First-principles data

Crystal, Space group, Case, Functional, Remark, Result
tetragonal Ba3 Hf1 O9 Ti2, "P4/mmm, tetragonal", -, SevenNet-l3i5 (machine-learned potential), -, mean atomic volume 13.7 A^3/atom
monoclinic O6 Si2 Ti1, "C2, monoclinic", biaxially strained by -0.5% in the (100) plane, DFT (PBEsol), without LO-TO splitting, top zone-centre optical mode 1088 1/cm
orthorhombic Gd2 S2 Se1, "Pnma, orthorhombic", -, PBE+U, -, ΔEf -2.26 eV per atom
SnWS2Se2, P3m1, -, rVV10, -, mean atomic volume 22.6 A^3/atom
rhombohedral ordered Sc0.6In0.4N, "R-3m, rhombohedral", biaxially strained by -0.75% in the (0001) plane, MACE-MPA-0+D3(BJ) (machine-learned potential), -, E(ε) − E(0) 1.937 meV atom⁻¹; direction-averaged in-plane stress σip (positive for tension) -3.592 GPa
In3PAs2, P3m1, -, PET-OMat-S (machine-learned potential), -, mean atomic volume 28.6 A^3/atom
tetragonal Mo1 O9 W2, "P4/mmm, tetragonal", -, MACE-MPA-0 (machine-learned potential), without LO-TO splitting, top zone-centre optical mode 818 1/cm
hexagonal S4 W1 Zr1, "P-6m2, hexagonal", -, PBE+D3(BJ), -, calculated density 5.770 g/cm3; nearest-neighbor distance averaged over all atoms 2.485 Å; length of lattice vector a 3.332 Å; c-axis lattice parameter 12.07 Å; mean distance d_avg of the 6 nearest atoms from the Zr site 2.523 Å